compound & space group & case & theory & calculated band gap [eV] \\
\hline
(010) TiTa surface & Cmmm, no. 65 & 8.0 Å thick film & HISS & 0.0 \\
VMo & Fd$\bar{3}$m, no. 227 & - & v2-sregTM & 0.0 \\
Cu$_{2}$PbS$_{2}$Se & Cm, no. 8 & - & HSE06 & 0.0 \\
Ta2AgAl3 & P63/mmc & (10-10) surface, 4.5 Å film & HSE06 & 0.0 \\
MnPd$_{2}$Sn & Fm$\bar{3}$m, no. 225 & - & HSE06 & 0.0 \\
La$_{3}$Pt$_{3}$P$_{2}$ & - & (001)-oriented film, with a thickness of about 8 Å, orientation given in the ordered crystal's own axes & optB86b-vdW & 0.0 \\
Cd$_{2}$SnSe$_{4}$ & Fmm2, no. 42 & - & r2SCANh & 2.1 \\
(110) CsLiSeO$_{4}$ surface & F$\bar{4}$3m, no. 216 & 5.8 Å thick film & HSE06 & 5.9 \\
BaAu$_{4}$As$_{2}$ & - & (100)-oriented film, with a thickness of about 12 Å, orientation given in the ordered crystal's own axes & HSE06 & 0.0 \\
(010) Rb$_{2}$CaSn$_{2}$Se$_{4}$ surface & C2/m, no. 12 & 4.2 Å thick film & HSE12 & 2.0 \\
(010) Ag$_{2}$Al surface & P2$_{1}$/m, no. 11 & 7.5 Å thick film & HISS & 0.0 \\
(11$\bar{2}$0) SrHOCl surface & P6$_{3}$mc, no. 186 & 10.3 Å thick film & AM05 & 4.7 \\
BaRhTeO$_{6}$ & - & (11$\bar{2}$0)-oriented film, ca. 8 Å thick, in the ordered crystal's own setting, outermost O sites occupied by S & HISS & 0.0 \\
Zr$_{2}$Ta$_{2}$Rh & I4/mmm, no. 139 & - & HSE06 & 0.0 \\
Cs2TaBr2I4 & C2/m & (110) surface, 12.9 Å film & HSE06 & 0.0 \\
InAl4P3Sb2 & R3m & - & SOGGA & 0.4 \\